Calculated properties

Crystal & Functional & Remark & Work of separation [J/m²] & Work of adhesion (at most twice the metal's surface energy) [J/m²] & Contact angle [degrees] \\
\hline
Nb(110) on MgO(110) (rock salt structure) & r2SCAN+rVV10 & this method failed a lab check: a work of adhesion's change between two substrates & 2.17 & 2.17 & 97 \\